Simulation summary

With PBEsol, we obtain for Ta3Ti2CN4 (P3m1) a volume of 10.4 Å³/atom.
Calculations on YZrZn4 (F-43m) (on the lattice of YZrAl4) with r²SCAN yield a mean distance to the nearest neighbour of 2.853 Å and a mean distance from the Zn site to its 6 nearest neighbours of 2.713 Å.
Calculations on CuAlCOCl4 (P-1) with r2SCAN+D3(BJ) yield a lowest optical phonon at the zone centre (negative if imaginary) of 32.18 cm⁻¹.
Calculations on chalcopyrite CuBSe2 (I-42d) (+1% biaxial strain in the (001) plane) with r²SCAN yield a volume of 17.0 Å³/atom.